Simulation summary

1. BiCrF₆ (bismuth chromium fluoride) [R3̄, No. 148]: r²SCAN+rVV10 net spin moment 0.38 Bohr magnetons per atom
2. Ba2LaRuO6 [R-3], +2% uniaxial strain along [11-20]: mTASK (remark: not the ground state) net spin moment 0.30 Bohr magnetons per atom
3. VInAsF₆ [P3, No. 143]: LDA net spin moment 0.33 Bohr magnetons per atom
4. Fe8SbAs2P [Imm2]: HSE06 (remark: doubtful: the cell isn't fully relaxed) net spin moment 2.16 Bohr magnetons per atom